DFT results

compound & symmetry & theory & remark & alloy formation enthalpy from the Pm$\bar{3}$m parent compounds La$_{3}$GaO and La$_{3}$FeO [meV atom⁻¹] \\
\hline
La$_{6}$GaFeO$_{2}$ & No. 225 & r2SCAN meta-GGA & not the ground state; doubtful: the cell and its end members may not have kept one structure & 9.822 \\